Computed values

DFT-HSE06 gives monoclinic Cd<sub>2</sub>ZnBeS<sub>4</sub> (Pc, #7) a calculated least direct gap of 3.14 eV and a calculated band gap with spin-orbit coupling of 3.12 eV.
DFT-HSE06 gives monoclinic TiSnMoO<sub>7</sub> (P2<sub>1</sub>/c, #14) a calculated least direct gap of 2.78 eV and a calculated band gap with spin-orbit coupling of 2.78 eV.
DFT-HSE06 predicts that orthorhombic Ti<sub>2</sub>SnO<sub>5</sub> (Pbam, #55) has a calculated least direct gap of 2.22 eV.
DFT-HSE06 gives NaTaO2 (P63/mmc) a calculated least direct gap of 2.38 eV.
DFT-HSE06 predicts that orthorhombic ZnGe<sub>2</sub>O<sub>5</sub> (Cmcm, #63) has a calculated least direct gap of 3.82 eV, a density of 5.67 g/cm³ and an energy above competing phases of 105 meV/atom.
DFT-HSE06 predicts that monoclinic Na<sub>3</sub>LiP<sub>4</sub>O<sub>12</sub> (C2, #5) has a calculated least direct gap of 7.40 eV.
DFT-HSE06 predicts that orthorhombic Ca(BF<sub>4</sub>)<sub>2</sub> (calcium tetrafluoroborate) (Pnma, #62) has a calculated least direct gap of 10.61 eV.
DFT-HSE06 gives hexagonal delafossite YCuO<sub>2</sub> a calculated least direct gap of 4.06 eV.